First-principles data

BaMgSe<sub>2</sub> (Cmcm), mobile holes (h⁺) by r2SCAN with spin–orbit coupling → max. power factor/τ (T = 300 K) 7.9 ×10¹⁰ W/(m K² s), max. power factor/τ (T = 600 K) 22 ×10¹⁰ W/(m K² s), max. power factor/τ (T = 900 K) 37 ×10¹⁰ W/(m K² s)
SrTiSi<sub>3</sub>O<sub>9</sub> (P-6c2) by DFT-r2SCAN (remark: signs depend on the cell's orientation) → piezoelectric coefficient e22 -0.07 C/m2